First-principles data

We ran r²SCAN on the (110) surface of Sc5Ru4Au (space group P4/mmm) (6.8 Å film) and found that its surface energy is 1.99 J/m².
We ran PBEsol+SOC on Pu4BiSb3 (space group Pm-3m) and found that its density of states within about 0.4 eV of the Fermi level is 2.720 states/eV per atom, its largest spin moment on one atom is 4.653 μB, its largest orbital moment on one atom, in size is 3.009 μB and its energy of mixing from PuBi and PuSb in the Fm-3m structure is 5.011 meV/atom.
We ran HISS+SOC on the (110) surface of half-Heusler TiIrAs (space group F-43m) (8.3 Å film) and found that its calculated band gap is 0.60 eV.
We ran r²SCAN on AuNi$_{4}$Pd$_{7}$Zn$_{4}$ (space group No. 227) (dopants on mutually distant sites) (remark: doubtful: the cells may differ in a second way, such as a distortion that only some of them made, so their differences needn't come from the stated change) and found that its interaction energy of the pair (negative for attraction) is 0.197 eV.
When the (11$\bar{2}$0) surface of CuPSr (space group No. 187) (t$_{film}$ = 18.2 Å) is calculated with r²SCAN-L, the density of states within about 0.2 eV of the Fermi level is 0.124 states/eV per atom.
When Pt$_{5}$Sn (space group No. 12) is calculated with PBEsol, the bulk modulus is 246 GPa.
We ran r²SCAN+D3(BJ)-ATM on Te$_{2}$Ti (space group No. 186) and found that its density of states within about 0.4 eV of the Fermi level is 0.432 states/eV per atom.
When a neutral silver vacancy defect ($\mathrm{Vac_{Ag}}$) in Ag$_{2}$Cr$_{3}$S$_{8}$Ta (space group No. 166) (supercell size: 28 atoms) is calculated with AM05, the density of states within about 0.4 eV of the Fermi level is 0.348 states/eV per atom, the spin polarisation near the Fermi level is 70.61 %, the net spin moment of the cell is 17.04 μB and the largest spin moment on one atom is 2.745 μB.